Q: What does r2SCAN give for Ti2CrIr2CuGa2 (P-4m2) (P-4m2 order with 100% unlike pairs)?
A: The lattice constant a is 4.288 Å, the lattice constant c is 6.095 Å, the density is 10.89 g/cm³ and the mean distance to the nearest neighbour is 2.620 Å.